{"formula": "Ta2PdPt6", "sg": "C2/m", "xc": "r²SCAN", "(ρλ)_max (worst transport axis) [×10⁻¹⁶ Ω m²]": 23.9}